Computed values

## 4H-SiC(0001), with one H on each top Si atom, recoil ejection of H from the surface, kick along the outward normal to the H atom, which has 1 H-Si bond to the surface and is outermost, 0.98 nm² cell at 0 K, one trajectory after a recoil of 4.075 eV
r2SCAN molecular dynamics results
vertical rise Δz of H at 2.04 fs: 0.53 angstrom
vertical rise Δz of H at 4.68 fs: 1.06 angstrom
vertical rise Δz of H at 8.7 fs: 1.58 angstrom
vertical rise Δz of H at 13.47 fs: 2.01 angstrom

## Si<sub>0.5</sub>Ge<sub>0.5</sub>(100)-(2×1):H surface (initially one H per dimer atom) with HCl added at a coverage of 4.9 nm⁻², recoil ejection of H from the surface, kick along the outward normal to the H atom, which has 1 H-Ge bond to the surface and lies 1.98 Å below the highest atom, 1.22 nm² cell at 0 K, one trajectory after a recoil of 3.443 eV
r2SCAN molecular dynamics results
vertical rise Δz of H at 41.34 fs: 3.51 angstrom